Calculated properties

Pb$_{3}$S$_{2}$Se (C2/c)
functional: PBEsol
VRH shear modulus G: 31.58 GPa
aggregate Young's modulus Y (VRH): 80.06 GPa
Voigt-Reuss-Hill Poisson ratio ν$_{VRH}$: 0.268
longitudinal sound velocity v$_{l}$ (polycrystalline): 3.538 km s⁻¹
S-wave velocity of the polycrystalline material: 1.993 km s⁻¹

SrHgF4 (P4/mmm)
functional: BLYP
remark: doubtful: the cell is unstable against strain in DFT
VRH shear modulus G: 13.69 GPa
aggregate Young's modulus Y (VRH): 39.02 GPa
elastic stiffness coefficient c$_{11}$: 122.9 GPa
elastic stiffness coefficient c$_{12}$: 74.18 GPa
elastic stiffness coefficient c$_{13}$: 62.09 GPa
elastic stiffness coefficient c$_{33}$: 142.9 GPa

CdP$_{2}$Sn chalcopyrite
functional: r2SCAN
VRH shear modulus G: 31.77 GPa
aggregate Young's modulus Y (VRH): 81.98 GPa
elastic stiffness coefficient c$_{11}$: 92.86 GPa
elastic stiffness coefficient c$_{12}$: 50.81 GPa
elastic stiffness coefficient c$_{13}$: 52.09 GPa

K$_{2}$O$_{6}$TeTi (Fm$\bar{3}$m)
functional: LDA+U
VRH shear modulus G: 126.3 GPa
aggregate Young's modulus Y (VRH): 307.4 GPa
elastic stiffness coefficient c$_{11}$: 375.2 GPa
elastic stiffness coefficient c$_{12}$: 84.43 GPa
elastic stiffness coefficient c$_{44}$: 114.9 GPa

NbNiTaZn (P4mm)
functional: PET-OMat-S (machine-learned potential)
VRH shear modulus G: 37.80 GPa
aggregate Young's modulus Y (VRH): 105.1 GPa
elastic stiffness coefficient c$_{11}$: 210.7 GPa
elastic stiffness coefficient c$_{12}$: 147.7 GPa
elastic stiffness coefficient c$_{13}$: 129.7 GPa
elastic stiffness coefficient c$_{33}$: 209.3 GPa

AuRbS (Cmcm)
functional: PBEsol
VRH shear modulus G: 7.26 GPa
aggregate Young's modulus Y (VRH): 18.81 GPa
Voigt-Reuss-Hill Poisson ratio ν$_{VRH}$: 0.296
longitudinal sound velocity v$_{l}$ (polycrystalline): 2.055 km s⁻¹
S-wave velocity of the polycrystalline material: 1.107 km s⁻¹

Pd$_{3}$PtTe$_{4}$ (C2/m)
functional: PET-MAD-S 1.6 (machine-learned potential)
VRH shear modulus G: 11.69 GPa
aggregate Young's modulus Y (VRH): 33.65 GPa
maximum zone-centre phonon frequency ω$_{max}$ of the modelled cell: 153.5 cm^-1
energy relative to the composition-weighted average of PdTe and PtTe in their P63/mmc forms: -7.719 meV atom⁻¹
Voigt-Reuss-Hill Poisson ratio ν$_{VRH}$: 0.440
longitudinal sound velocity v$_{l}$ (polycrystalline): 3.360 km s⁻¹

Al$_{3}$AsPSb (Imm2)
functional: PET-OMat-S (machine-learned potential)
VRH shear modulus G: 35.47 GPa
aggregate Young's modulus Y (VRH): 89.79 GPa
Voigt-Reuss-Hill Poisson ratio ν$_{VRH}$: 0.266
empirical Vickers hardness estimate: 5.356 GPa
longitudinal sound velocity v$_{l}$ (polycrystalline): 5.662 km s⁻¹
S-wave velocity of the polycrystalline material: 3.199 km s⁻¹

Ca$_{2}$GeO$_{10}$Si$_{3}$ (P$\bar{1}$)
functional: MACE-MPA-0+D3(BJ) (machine-learned potential)
VRH shear modulus G: 73.95 GPa
aggregate Young's modulus Y (VRH): 192.1 GPa
maximum zone-centre phonon frequency ω$_{max}$ of the modelled cell: 975.0 cm^-1
energy relative to the composition-weighted average of CaGe$_{2}$O$_{5}$ and CaSi$_{2}$O$_{5}$ in their C2/c forms: -13.99 meV atom⁻¹
Voigt-Reuss-Hill Poisson ratio ν$_{VRH}$: 0.299
longitudinal sound velocity v$_{l}$ (polycrystalline): 8.137 km s⁻¹

As$_{5}$PTa$_{6}$ (P$\bar{6}$2m)
functional: MACE-MPA-0 (machine-learned potential)
VRH shear modulus G: 118.5 GPa
aggregate Young's modulus Y (VRH): 301.1 GPa
elastic stiffness coefficient c$_{11}$: 329.3 GPa
elastic stiffness coefficient c$_{12}$: 147.9 GPa
elastic stiffness coefficient c$_{13}$: 154.6 GPa
elastic stiffness coefficient c$_{33}$: 403.7 GPa

LaO$_{6}$TaZr (P$\bar{3}$1c)
functional: MACE-MPA-0 (machine-learned potential)
VRH shear modulus G: 54.84 GPa
aggregate Young's modulus Y (VRH): 144.8 GPa
elastic stiffness coefficient c$_{11}$: 251.7 GPa
elastic stiffness coefficient c$_{12}$: 126.1 GPa
elastic stiffness coefficient c$_{13}$: 88.08 GPa
elastic stiffness coefficient c$_{33}$: 154.8 GPa

LiO$_{6}$ScSn$_{2}$ (R3)
functional: SevenNet-0+D3(BJ) (machine-learned potential)
VRH shear modulus G: 65.40 GPa
aggregate Young's modulus Y (VRH): 168.9 GPa
elastic stiffness coefficient c$_{11}$: 231.1 GPa
elastic stiffness coefficient c$_{12}$: 102.9 GPa
elastic stiffness coefficient c$_{13}$: 89.99 GPa
elastic stiffness coefficient c$_{33}$: 194.6 GPa

Cu$_{2}$InNi (I$\bar{4}$m2)
functional: MACE-MPA-0 (machine-learned potential)
VRH shear modulus G: 33.32 GPa
aggregate Young's modulus Y (VRH): 91.74 GPa
elastic stiffness coefficient c$_{11}$: 159.4 GPa
elastic stiffness coefficient c$_{12}$: 89.69 GPa
elastic stiffness coefficient c$_{13}$: 121.1 GPa
elastic stiffness coefficient c$_{33}$: 134.7 GPa

AuKTe (P6$_{3}$/mmc)
functional: PBEsol
VRH shear modulus G: 16.93 GPa
aggregate Young's modulus Y (VRH): 43.20 GPa
elastic stiffness coefficient c$_{11}$: 97.11 GPa
elastic stiffness coefficient c$_{12}$: 49.85 GPa
elastic stiffness coefficient c$_{13}$: 10.60 GPa
elastic stiffness coefficient c$_{33}$: 27.31 GPa

H$_{4}$MgNa$_{2}$ (I4/mmm)
functional: PET-OMat-S+D3(BJ) (machine-learned potential)
VRH shear modulus G: 24.11 GPa
aggregate Young's modulus Y (VRH): 58.24 GPa
elastic stiffness coefficient c$_{11}$: 66.97 GPa
elastic stiffness coefficient c$_{12}$: 12.90 GPa
elastic stiffness coefficient c$_{13}$: 18.92 GPa
elastic stiffness coefficient c$_{33}$: 63.36 GPa

Cs2NaLiS2 (P-4m2)
functional: PET-OMat-S (machine-learned potential)
VRH shear modulus G: 10.19 GPa
aggregate Young's modulus Y (VRH): 26.07 GPa
elastic stiffness coefficient c$_{11}$: 35.15 GPa
elastic stiffness coefficient c$_{12}$: 15.56 GPa
elastic stiffness coefficient c$_{13}$: 14.23 GPa
elastic stiffness coefficient c$_{33}$: 23.33 GPa